Calculated properties

Task: estimate the HSE03 result for YRS (YbRh₂Si₂) (#139).
Answer: electronic DOS in a window of about ±0.4 eV centered on the Fermi energy 0.340 states/eV per atom

Q: What does HSE06 give for a (110)-oriented surface of WPd₂Ag (#123) (slab thickness = 3.9 Å) (remark: doubtful: it includes the strain energy of another functional's geometry)?
A: The surface energy per unit area is 1.8 J/m².

Task: estimate the PET-OMAD-S (machine-learned potential) result for Mg2Pt4Pd2B (I4/mmm) (remark: without LO-TO splitting).
Answer: highest optical phonon frequency at Γ 668 1/cm

Task: estimate the mTASK result for a neutral Ti vacancy (V_Ti) in BaAl₂Ti₂O₈ (#147) (supercell of 26 atoms).
Answer: total spin magnetic moment of the cell 4 Bohr magnetons and largest on-site spin moment 0.850 Bohr magnetons